Calculated properties

Formula  Symmetry  Case  Functional  Remark  Result  observed
orthorhombic indium monosulfide  -  -  r2SCAN+rVV10  -  ρ_calc 5.15 g/cm^3; energy above the lowest-energy combination of other phases -35 meV atom⁻¹; atomisation energy per atom 3.57 eV/atom  density = 5.18 g/cm³
rhombohedral NaCrSe₂  R-3m, No. 166  -  r2SCAN  -  calculated band gap 1.08 eV  -
orthorhombic Dy₃CS₂  Immm, No. 71  -  r2SCAN  -  bulk elastic modulus 108 GPa  -
orthorhombic KLaTa₂O₇  Amm2, No. 38  -  r2SCAN  -  elastic shear modulus 41 GPa; elastic modulus (E) 105 GPa  -
La2InTe  Fm-3m  -  HSE06  -  calculated band gap 0.00 eV  -
triclinic LaNiO₂(O₂)  P-1, No. 2  -  Boltzmann equation in r2SCAN+U  -  mean fractional phonon linewidth ⟨Γ/ω⟩ at T = 300 K from r²SCAN+U 2.5 %  -
orthorhombic thorium diselenide  Pnma, No. 62  -  strained cells' stresses (r2SCAN+rVV10)  -  longitudinal modulus M passed to AMSET 131 GPa  -
(20-21)-oriented trigonal SrAs₂O₆ surface  P-31m, No. 162  -  r2SCAN  -  surface energy σ 0.86 J/m²  -
rhombohedral RbK₂Ag₃P₂  R-3m, No. 166  -  r2SCAN+rVV10  -  magnetization M 0.00 μ_B/atom  -
Ag8Cd  I4/mmm  -  r2SCAN  -  elastic shear modulus 28 GPa; elastic modulus (E) 78 GPa  -
monoclinic magnesium tetraphosphide  P2₁/c, No. 14  -  r2SCAN+rVV10  -  ρ_calc 2.52 g/cm^3; energy above the lowest-energy combination of other phases -111 meV atom⁻¹; atomisation energy per atom 3.60 eV/atom  density = 2.56 g/cm³ (CdP4 type, powder, directly measured density)
PtVO4  I41md  -  r2SCAN+U  -  elastic shear modulus 107 GPa; elastic modulus (E) 283 GPa  -
orthorhombic SrYScO₄  Pnma, No. 62  -  r2SCAN+rVV10  -  elastic shear modulus 77 GPa; elastic modulus (E) 195 GPa  -
rutile-type manganese(II) fluoride  -  -  r2SCAN  -  ρ_calc 3.95 g/cm^3; energy above the lowest-energy combination of other phases -158 meV atom⁻¹; atomisation energy per atom 4.55 eV/atom  density = 3.97 g/cm³ (rutile, X-ray density from lattice constants, X-ray diffraction), cohesive energy = 294 kcal/mol (total bonding energy per mole of formula units)
orthorhombic GdTeBr  Pmmn, No. 59  -  HSE06  -  calculated band gap 2.20 eV  -
Mg2C  Fm-3m  -  HSE06  -  calculated minimum vertical gap between the valence and conduction bands 2.31 eV  -
cubic MnSb₃  Im-3, No. 204  j: 0.2, double counting: fixed, bands: r2scan, kelvin: 600  r2SCAN+DMFT at 600 K with J = 0.2 eV and a fixed double counting, paramagnetic, with an assumed rate for phonons  -  ρ (paramagnetic, DMFT, T = 600 K) 342 uOhm cm; DMFT thermopower in the paramagnetic state at 600 K 25.4 μV/K  -
orthorhombic Mg₂AsN₃  Cmc2₁, No. 36  temperature: 300, grain: 40  r2SCAN  -  largest eigenvalue of κ_lat (r2SCAN, phonon BTE, T = 300 K) 49.04 W/(m K); Tr(κL)/3 of the isotopically pure material at 300 K (BTE, r2SCAN functional) 44.46 W/(m K); Γ_4ph/Γ_total of heat-carrying phonons at 300 K (r2SCAN, BTE) 2.3 %; cutoff MFP giving half of the total lattice thermal conductivity at 300 K by the BTE with the r2SCAN meta-GGA 136.8 nm; phononic thermal conductivity κph parallel to the crystallographic a axis at 300 K from the BTE at the r2SCAN level 39.52 W/(m K); lattice thermal cond. κ_latt ∥ b (T = 300 K, r2SCAN, Boltzmann eq.) 41.17 W/(m K)  -
TaRhGa  P-62m  -  the Boltzmann equation for a metal (on r2SCAN's electron-phonon coupling, with PBEsol's spin-orbit correction)  -  electronic mean free path ℓ at T = 300 K from r²SCAN, with any spin–orbit coupling correction included 3.0 nm; ρph(300 K) from r2SCAN with any SOC correction 90.62 uOhm cm; line resistivity at 8 nm linewidth and 300 K (square cross-section, r2SCAN with any spin-orbit coupling correction) 59.1 uOhm cm; electron transport relaxation time τtr at 300 K (Drude model, r2SCAN, incl. any SOC correction) 5.7 fs; maximum-to-minimum directional resistivity ratio 2.62; ρel-ph (T = 300 K, lowest-resistivity direction) 53.27 uOhm cm  -
triclinic V₁₃Re₂  P-1, No. 2  -  r2SCAN  -  ρ_calc 8.55 g/cm^3; energy above the lowest-energy combination of other phases 4 meV atom⁻¹; atomisation energy per atom 5.22 eV/atom; electronic DOS g(EF) 1.21 per eV per atom  -
Mg3Rh4Sb  R-3m  -  r2SCAN  -  magnetization M 0.00 μ_B/atom  -
tetragonal lithium lutetium fluoride  I4₁/a, No. 88  -  PBE0  -  static εr 7.7  -
monoclinic Cs₃ErO₃  C2/m, No. 12  -  an optimally tuned hybrid (PBE-based)  4f levels left out  calculated band gap indirectness (E_dir − Eg) from the optimally tuned hybrid 0.00 eV; tuned percentage of short-range HF exchange 23.6 %; spread of the WF selected for tuning 1.78 Å²  -
SrSc2O4  Pnma  -  r2SCAN  -  ρ_calc 4.60 g/cm^3; energy above the lowest-energy combination of other phases -42 meV atom⁻¹; atomisation energy per atom 6.68 eV/atom  density = 4.59 g/cm³